Simulation summary

orthorhombic Sc4Sb3Te (Cmmm), (010) slab
functional: DFT (r2SCAN)
surface energy: 0.54 J/m2